DFT results

Formula; Space group; Case; Functional; Remark; Result
bare W(110); -; "reaction [C4H10N]* + MoCl5 → Cl* + [C4H10N]MoCl4* at a full inhibitor layer of butylamine (bound by BuNH2 → C4H10N* + ½ H2; 6.1 per nm²), less one molecule per cell,, 1.48 nm² cell, gas at 10 Pa"; transition-state theory on optB88-vdW//r2SCAN+rVV10; "not checked against measurements; from a constrained structure, not a true saddle; the adsorbed precursor is ionized, so this holds only at about one per cell; the rate leaves out the wait in a deeper state, so may be far too fast; the top may be a constrained point on the way into the layer; with estimated vibrations"; "common logarithm of the net per-site reaction rate in s⁻¹ at 250 °C, competition from other reactions ignored 3.4; common logarithm of the net per-site reaction rate in s⁻¹ at 400 °C, competition from other reactions ignored 3.9; common logarithm of the net per-site reaction rate in s⁻¹ at 550 °C, competition from other reactions ignored 1.6"
gas-phase reaction AlMeCl2(py) → AlMeCl2 + pyridine; -; py: pyridine; ωB97M(2)//PBE0-D3(BJ); this method missed its lab check; bond dissociation enthalpy (BDE) at 298 K 147.1 kJ mol⁻¹
bare molybdenum(110); -; "reaction [C8H17S]* + MoCl5 → Cl* + [C8H17S]MoCl4* at a full inhibitor layer of 1-octanethiol (bound by OctSH → C8H17S* + ½ H2; 5.9 per nm²), supercell area 1.54 nm², p_gas = 10 Pa"; transition-state theory on r2SCAN+rVV10; "not checked against measurements; from a constrained structure, not a true saddle; the top may be a constrained point on the way into the layer; with estimated vibrations"; "log10(k_rev/s⁻¹) at 400 °C -5.0; log10 of the reactive sticking probability at 400 °C -16.0"
gas-phase reaction PMe2Ph → PMe2 + Ph; -; -; ωB97M-V//PBE0-D3(BJ); not checked against measurements; "bond dissociation enthalpy (BDE) at 298 K 356.4 kJ mol⁻¹; Gibbs free energy of reaction at 298 K and 1 bar 302 kJ mol⁻¹; Gibbs free energy of reaction at 500 K and 1 bar 265 kJ mol⁻¹; Gibbs free energy of reaction at 700 K and 1 bar 228 kJ mol⁻¹"
4H-SiC (space group P6₃mc) in which B replaces 6.25% of the Si atoms (3.0×10²¹ cm⁻³); -; ordered array of neutral impurities on hexagonal (h) sites, 4 nearest-neighbor C, pure host's r2SCAN lattice, local symmetry 3m, spin-orbit coupling neglected; HSE06 on r2SCAN geometries; "this method missed its lab check; another form is close in energy, and other methods may prefer it"; "hole effective mass from the plasma frequency 1.04 m0; ωp (unscreened) 2.00 eV"
amorphous HfO₂ with 6.7 OH/nm²; -; "reaction [C4H9S]* + HfCl4 → Cl* + [C4H9S]HfCl3 at a full inhibitor layer of butanethiol (bound by BuSH + OH* → C4H9S* + H2O; 3.3 per nm²), less one molecule per cell,, cell footprint 1.19 nm²"; ωB97M-V//r2SCAN+rVV10; "not checked against measurements; one patch of a glass that a learned potential made; the separated products may be too high"; reaction energy including product desorption, relative to the separated reactants 0.64 eV
monoclinic ZrO₂(1̄11), hydroxylated (4.5 bridging OH per nm²); -; dicarbonyl(cyclopentadienyl)(ethyl)ruthenium adsorbed, cell footprint 1.33 nm²; r2SCAN+rVV10; not checked against measurements; molecular ΔE_ads (negative for binding) -0.96 eV
alpha-Al₂O₃; R3̄c, no. 167; migration of the Li interstitial, path: the lowest for long-range travel within one plane, charge +1; DFT (PBEsol); "a rival form or path lies close; not checked against measurements"; "pressure derivative of the migration barrier, dE_m/dP 6.1 Å3; strain derivative of the migration barrier for biaxial strain in the (001) plane (tensile positive) -122 meV/%; lowest (signed) strain coefficient of the migration energy among orientations, under uniaxial tension along [100] -75 meV/%; largest (most positive) strain coefficient of the migration energy among orientations, under uniaxial tension along [100] -17 meV/%"
amorphous In-Ga-Zn oxide (In:Ga:Zn = 2:3:1); -; "In atom (bonded to 5 O; to 6 O without the defect; 2.80 Å from the defect) at an O vacancy holding one H (charge -1; as H on metal; the missing O was bonded to 1 In, 2 Ga and 1 Zn; nearest metals Zn at 1.5 Å, Ga at 1.8 Å, Ga at 2.1 Å, Zn at 2.6 Å and In at 3.6 Å)"; DFT (r2SCAN); "such values missed their lab check, which had only other elements; a learned potential made the glass; metals trap two of the electrons, and in HSE06 such forms are almost never as stable as charge +1"; "¹¹⁵In NQCC (C_Q) 166 MHz; η (EFG) 0.22"
bare ruthenium(0001); -; "methoxo(methyl)bis(methylcyclopentadienyl)hafnium adsorbed on a full inhibitor layer of acetic acid (bound by AcOH → C2H3O2* + ½ H2; 7.6 per nm²), supercell area 1.57 nm², p_gas = 10 Pa"; transition-state theory on r2SCAN+rVV10; "not checked against measurements; with estimated vibrations"; log10 θeq of the intact molecule at 250 °C, neglecting reactions -9.9
(In,Ta)-codoped HfO₂ in the non-polar Pbcn phase, with In on 6.25% and Ta on 6.25% of cation sites; -; fully relaxed, single Hf₂₈In₂Ta₂O₆₄ SQS; r2SCAN+rVV10; not checked against measurements; relative energy (polar Pca2_1 phase = 0) 47.7 meV per formula unit
Pt₂Ta; Cmcm, no. 63; r²SCAN geometry, cell setting with c < b < a; hybrid DFT (HSE06); -; "Sharvin conductance per unit area through the (001) plane 0.526 ×10¹⁵ S/m²; Sharvin conductance per unit area through the (100) plane 0.374 ×10¹⁵ S/m²; Sharvin conductance per unit area through the (010) plane 0.470 ×10¹⁵ S/m²; Sharvin conductance per unit area through the (110) plane 0.458 ×10¹⁵ S/m²; Sharvin conductance per unit area through the (101) plane 0.497 ×10¹⁵ S/m²; Sharvin conductance per unit area through the (011) plane 0.458 ×10¹⁵ S/m²"
O-deficient site (V_O) with 2 H added, close to the a-HfO₂/a-InGaZnO₄ interface; -; a-InGaZnO₄ side of interface 1, d = 2.4 Å; HISS; "one site in one model; one charge is only metastable; the glass itself may hold the carrier; the passivant doesn't stay bonded at the defect; includes a wider rearrangement of the stack; the same calculation in HSE06 missed its lab check"; Et − Ev (+4/+2), a-InGaZnO₄ 3.73 eV
RuTi; Pm-3m; dissolved Cu, rich limits set by the pure elements or spontaneous vacancies, ignoring other compounds; PBEsol on r2SCAN geometries; "the same calculation in r2SCAN missed its lab check; this route is in doubt"; "equilibrium activation energy for diffusion by the Ru vacancy mechanism, relative to its most stable site (Ru-rich limit) 7.96 eV; equilibrium activation energy for diffusion by the Ru vacancy mechanism, relative to its most stable site (Ti-rich limit) 5.13 eV"
H_i defect in amorphous In-Ga-Zn oxide, cation ratio In:Ga:Zn = 1:3:2; -; simulation cell of 168 atoms, sample ID 8; DFT (r2SCAN); "a learned potential made the glass; not checked against measurements"; "E_mean over all O sites − E_min (lowest found), charge state +1 0.82 eV; energy standard deviation across all O sites, charge +1 0.32 eV"
Cu; Fm3̄m, no. 225; substitutional-interstitial Zr-H pair (Zr on the Cu site), supercell of 108 sites, pair distance 3.13 Å, 3 shared host neighbours, H with 6 neighbouring Cu; RPBE on rescaled r2SCAN geometries; not checked against measurements; Eb (positive if bound) -0.100 eV
amorphous indium gallium zinc oxide with an atomic ratio of In:Ga:Zn = 1:2:1; -; "O atom (bonded to 1 In and 2 Ga; 3.59 Å from the defect) at an O vacancy (charge +2; the missing O was bonded to 1 In and 2 Ga; nearest metals Ga at 2.0 Å, In at 2.4 Å, Ga at 2.6 Å, Zn at 2.6 Å and In at 3.2 Å)"; HSE06 on r2SCAN geometries; "such values missed their lab check; a learned potential made the glass; includes a lasting rearrangement of the glass"; ¹⁷O C_Q 5.38 MHz
R-type BN bilayer whose stacking order changes from Ab Bc to Ab Ca as one layer slides over the other; -; +2% in-plane biaxial strain, sites labeled bottom to top, uppercase for anions and lowercase for cations; r2SCAN+rVV10; not checked against measurements; "cell parameter a (kept at the isolated-layer value, including the applied strain) 2.548 angstrom; change in electrostatic potential difference across the slab (vacuum above minus vacuum below) -254.7 mV; switchable 2D polarisation (half the magnitude of the change in vertical dipole per unit area) 1.128 pC/m; interlayer binding energy Eb 19.24 meV/Å²; energy barrier to lateral sliding of the layers 4.93 meV per unit cell; energy barrier per unit area for interlayer sliding 0.877 meV/Å²"
Chevrel phase InMo6Se8; R-3; r2SCAN structure; LAK + Boltzmann transport with a constant mean free path; not checked against measurements; "transverse orbital magnetoresistance Δρ/ρ at Bλ = 100 T nm (averaged over three axes) 2.2 %; transverse orbital magnetoresistance Δρ/ρ at Bλ = 1000 T nm (averaged over three axes) 59 %; orbital Δρ/ρ (B ∥ I, three-axis average, Bℓ = 100 T nm) 1.4 %; orbital Δρ/ρ (B ∥ I, three-axis average, Bℓ = 1000 T nm) 37 %"
polar orthorhombic (Pca21) HfO₂ with La on 6.25% of the cation sites and F on 3.12% of the anion sites; -; fully relaxed, single Hf₃₀La₂O₆₂F₂ SQS; r2SCAN+rVV10; -; "crystallographic density 10.176 g/cm³; effective polar optical phonon frequency 297 cm^-1"
an isolated pair of neutral As and Hg atoms; -; lowest electronic state found, head-on collision, by centre-of-mass energy; scalar-relativistic r2SCAN; not checked against measurements; "internuclear separation at closest approach for E = 1000 eV 0.690 angstrom; internuclear separation at closest approach for E = 3000 eV 0.508 angstrom"
pseudomorphic Zn/Ru(0001); -; 2 monolayers; r2SCAN+rVV10; -; "E_vac − EF 4.61 eV; shortest distance between the first layer and substrate Ru atoms 2.66 angstrom; net atomic charge from Bader analysis, per first-layer atom 0.10 e; surface-layer spin moment per atom, magnitude, from Hirshfeld analysis 0.00 μB"
Al(N(CH₃)₂)2Cl on Al-terminated RuAl(100); -; -; RPBE//rev-vdW-DF2; the same calculation in rev-vdW-DF2 missed its lab check; "adsorption energy E_ads (negative = bound) -1.59 eV; formation energy E_f with respect to solid aluminum and gaseous CH₄, NH₃, HCl and H₂ 1.60 eV"
α-cristobalite SiO₂(101) with a single-silanol surface concentration of 4.9 × 10¹⁴ cm⁻²; -; "reaction O-SiH2(NEt2)* + NH2 → O-SiH(NEt2)* + NH3 (hydrogen abstraction by a radical; following O-H* + SiH2(NEt2)2 → O-SiH2(NEt2)* + HNEt2; the grafted Si is bonded to one O of the surface), calculated in a cell of 1.63 square nanometers"; r2SCAN+rVV10; -; "theoretical energy gap of the unreacted thin slab including surface states 5.18 eV; theoretical energy gap of the thin slab including surface states at the reaction's saddle point 2.26 eV; theoretical band gap of the thin slab after the reaction step (surface states included, any gas-phase product removed) 2.31 eV"